First-principles data

Calculations on a (21-30)-oriented Ti5CuBi3 surface (P63/mcm) with r²SCAN+rVV10 yield a vacuum work function of 4.12 eV.
With r2SCAN, we obtain for a (10-10)-oriented Zr6O2N surface (P-31m) a vacuum work function of 3.10 eV.
Calculations on the (021) surface of Ca2Ni3Si5 (Ibam) (no spin) with r2SCAN yield a vacuum work function of 3.98 eV.
With r²SCAN+rVV10, we obtain for a (100)-oriented BaTaO3 surface (Pm-3m) a vacuum work function of 2.03 eV.
Calculations on a (116)-oriented TaAl2 surface (I41/amd) with r2SCAN yield a vacuum work function of 4.58 eV.
With r2SCAN, we obtain for a (120)-oriented VMnGa5 surface (Cmmm) a vacuum work function of 4.38 eV.
Calculations on a (02-21)-oriented Hf6In2N surface (P-3m1) with r2SCAN yield a vacuum work function of 3.93 eV.
Calculations on a (112)-oriented BaIn2 surface (Imma) with r2SCAN yield a vacuum work function of 3.20 eV.
With r2SCAN, we obtain for a (10-11)-oriented hcp scandium surface (P63/mmc) a vacuum work function of 3.42 eV. In experiments on Sc (hcp, P63/mmc), the work function is 3.5 eV.
With r2SCAN, we obtain for a (11-23)-oriented Zr2NiAl3 surface (R-3m) a vacuum work function of 4.02 eV.
Calculations on a (111)-oriented Ta5Nb3 surface (P4/mmm) with r2SCAN yield a vacuum work function of 4.38 eV.
Calculations on a (21-31)-oriented Tb2FeCo3 surface (R-3m) with r2SCAN yield a vacuum work function of 3.15 eV.
Calculations on a (20-1)-oriented Ti2NiSi2 surface (C2/m) (no spin) with r2SCAN yield a vacuum work function of 3.77 eV.
Calculations on the (0001) surface of LiCu2S2 (P-3m1) with r2SCAN yield a vacuum work function of 5.49 eV.
Calculations on the (110) surface of Sc5Ga2Sb (Cmcm) with r²SCAN+rVV10 yield a vacuum work function of 4.47 eV.
Calculations on a (0001)-oriented 1T-niobium(IV) telluride surface with r²SCAN+D4 yield a vacuum work function of 4.73 eV.
Calculations on a (10-12)-oriented Ti2Mn3Si surface (P63/mmc) with r2SCAN yield a vacuum work function of 3.68 eV.
Calculations on the (10-11) surface of W2Al (P-3m1) with r2SCAN yield a vacuum work function of 3.82 eV.
With r²SCAN+rVV10, we obtain for a (103)-oriented SrRhBi2 surface (Immm) a vacuum work function of 3.51 eV.
With r2SCAN, we obtain for a (021)-oriented Y2ThCo surface (Pnma) a vacuum work function of 3.27 eV.
Calculations on a (11-20)-oriented Hf3Pd3Al2 surface (P63/mcm) with r2SCAN yield a vacuum work function of 4.06 eV.
With r²SCAN+rVV10, we obtain for a (20-3)-oriented La3Pt4Al7 surface (C2/m) a vacuum work function of 3.34 eV.
With r2SCAN, we obtain for a (112)-oriented ZrCuSn2 surface (P4/nmm) a vacuum work function of 4.40 eV.
With r²SCAN+rVV10, we obtain for a (101)-oriented NaLiBi surface (Pmmn) a vacuum work function of 3.38 eV.